Computed values

When W on the Pu site (W_Pu) in plutonium selenide (#225) (1 in every 16 substituted) is calculated with GGA-PBEsol, the cell length a is 5.721 Å, the mean distance between the dopant and its 6 nearest neighbours is 2.723 Å and the lattice volume change on a per-atom basis is -2.485 %. We ran r²SCAN on vanadium on the Si site in β-NaFeO2-type magnesium silicon nitride (1 in every 8 substituted) and found that its cell length a is 5.336 Å, its cell length b is 6.458 Å, its c-axis length is 5.009 Å, its mean distance between the dopant and its 4 nearest neighbours is 1.868 Å and its lattice volume change on a per-atom basis is 1.769 %. We ran r²SCAN on Au on the Cu site (Au_Cu) in Ag3Cu2 (#139) (1 in every 10 substituted) and found that its cell length a is 2.833 Å, its c-axis length is 18.98 Å, its mean distance between the dopant and its 12 nearest neighbours is 2.743 Å and its lattice volume change on a per-atom basis is 1.824 %. We ran HSE on O on the Br site (O_Br) in Br2Cl2Cs2Pt (#25) (1 in every 8 substituted) and found that its cell length a is 4.820 Å, its cell length b is 7.645 Å, its c-axis length is 7.662 Å, its mean distance between the dopant and the closest atom is 1.861 Å and its lattice volume change on a per-atom basis is -1.889 %.